crystal	symmetry	theory	E_hull [meV per atom]	atomization energy per atom [eV per atom]	crystal density [g cm⁻³]
Rb₂CuAgH₄	Fddd, #70	r²SCAN	20	2.34	3.78